Compound	Theory	Remark	Nearest-neighbour distance to Ti at the saddle point for the most facile hop [Å]	Vertical distance above the clean surface's outermost atom at the saddle of the minimum-barrier hop [Å]	Magnitude of the adatom's Hirshfeld magnetic moment (spin only) at the easiest hop's transition state [μB]
Zn/Ti(0001) (single adatom)	PBEsol	the program warned about an electronic state	2.55	1.97	0.01